PbTiO3 (space group Imma) (on the lattice of PbHfO3) was studied in DD-r2SCANH, where its theoretical band gap equals 3.10 eV.

alpha-WB (space group I41/amd) was studied in r2SCAN, where its average DOS within approximately ±0.2 eV of the Fermi level equals 0.279 states/eV per atom.